Formula  Space group  Method  net magnetization [μ_B/atom]
alpha-Cd$_{3}$P$_{2}$  P4$_{2}$/nmc, No. 137  DFT-r2SCAN  0.00